{"compound": "NiZr6N4", "space_group": "Cmcm", "method": "r2SCAN", "product of resistivity and electron mean free path along the least favourable axis [×10⁻¹⁶ Ω m²]": 26.5}
{"compound": "Np2NaK3O6", "space_group": "#15", "method": "r2SCAN", "ΔH_f [eV/atom]": -2.6}
{"compound": "Gd2MoO12Se3", "space_group": "#2", "method": "r2SCAN", "Se 4p PDOS per atom integrated over occupied states": 2.1, "occupied Se 4p band center relative to the valence band maximum [eV]": -4.77, "O 2p PDOS per atom integrated over occupied states": 4.8, "occupied O 2p band center relative to the valence band maximum [eV]": -2.66}
{"compound": "IrCoS4", "space_group": "#14", "method": "r2SCAN", "cell volume per atom [Å³ per atom]": 15}
{"compound": "HfMg5Sc4", "space_group": "#123", "method": "r2SCAN", "ε′(633 nm)": -2.4, "dielectric loss factor ε″ at 633 nm wavelength": 20}
{"compound": "IrMn2Ba3O9", "space_group": "#166", "method": "HSE06", "theoretical electronic band gap [eV]": 1.5}
{"compound": "CuSbSe", "space_group": "#198", "method": "r2SCAN", "ΔH_f [eV/atom]": -0.1}
{"compound": "Pu3ScTl4S8", "space_group": "#166", "method": "r2SCAN+rVV10", "m_e* [m₀]": 9.60}